Simulation summary

Crystal; Symmetry; Case; Method; Remark; Result
baddeleyite-type hafnium dioxide; -; titanium on the hafnium site complexed with a nitrogen interstitial defect, total magnetic moment 0 μB for q = -1 and 1 μB for q = -2, metastable configuration at q = -1; DFT-HSE06; "one charge is never the lowest (negative U); such energies were too low in their lab check"; "classical (Franck-Condon) emission energy for radiative electron capture at charge -1 0.74 eV; vertical optical transition energy for electron ionization at q = -2 2.63 eV"
zinc-blende indium(III) phosphide; -; rhodium on the indium site, net spin moment: 2 μB for charge 0, 3 μB for charge -1; HISS; "the spin is unsure; such values missed their lab check"; "classical (Franck-Condon) emission energy for radiative electron capture at charge 0 0.74 eV; vertical optical transition energy for electron ionization at q = -1 1.21 eV; vertical PL energy, valence band hole captured by the defect at q = -1 0.52 eV; vertical optical ionization energy, hole to the valence band, initial charge state 0 0.99 eV"
c-indium sesquioxide; -; rhodium on the indium site, In site, CN = 6 (O), d_avg = 2.18 Å, M = 1 μB (q = +1), 0 μB (q = 0); DFT-r2SCAN; "the host also self-traps holes; such energies were too low in their lab check"; "vertical PL energy, valence band hole captured by the defect at q = 0 0.41 eV; vertical optical ionization energy, hole to the valence band, initial charge state +1 1.56 eV"
cubic yttrium(III) oxide; -; cobalt on the yttrium site, on Y bonded to 6 O at 2.28 Å on average, magnetization 6 μB per cell at charge +2 and 5 μB per cell at charge +1, not the lowest-energy form at charge +1; DD-r2SCAN; "the same atoms are lower as another defect; the spin is unsure; a lower electronic state was found; the host also self-traps holes; such values missed their lab check"; "vertical PL energy, valence band hole captured by the defect at q = +1 0.18 eV; vertical optical ionization energy, hole to the valence band, initial charge state +2 2.73 eV"
α-Al2O3; R-3c; C on Al's site, net spin 0 μB at charge +1 and 1 μB at charge 0; DFT-HSE06; such energies were too low in their lab check; "classical (Franck-Condon) emission energy for radiative electron capture at charge +1 1.54 eV; vertical optical transition energy for electron ionization at q = 0 5.51 eV; vertical PL energy, valence band hole captured by the defect at q = 0 2.60 eV; vertical optical ionization energy, hole to the valence band, initial charge state +1 6.58 eV"
monoclinic zirconium oxide; P2_1/c; manganese on the zirconium site, net spin moment: 3 μB for charge 0, 4 μB for charge -1; HISS; "the host also self-traps holes; such values missed their lab check"; "vertical PL energy, valence band hole captured by the defect at q = -1 0.71 eV; vertical optical ionization energy, hole to the valence band, initial charge state 0 3.57 eV"
β-trisilicon tetranitride; P6_3/m; technetium on the silicon site, total magnetic moment 2 μB for q = -3 and 3 μB for q = -4, metastable configuration at q = -3; DFT-HSE06; "one charge is never the lowest (negative U); a lower electronic state was found; an unsure charge correction; such energies were too low in their lab check"; "classical (Franck-Condon) emission energy for radiative electron capture at charge -3 0.82 eV; vertical optical transition energy for electron ionization at q = -4 3.40 eV; vertical PL energy, valence band hole captured by the defect at q = -4 2.37 eV; vertical optical ionization energy, hole to the valence band, initial charge state -3 4.95 eV"
β-Ga2O3; C2/m; Rh on Ga's site, on the Ga site with 6 O neighbours at a mean 2.00 Å, net spin 2 μB at charge +2 and 1 μB at charge +1; DD-r2SCAN; such values missed their lab check; "classical (Franck-Condon) emission energy for radiative electron capture at charge +2 3.93 eV; vertical optical transition energy for electron ionization at q = +1 5.46 eV"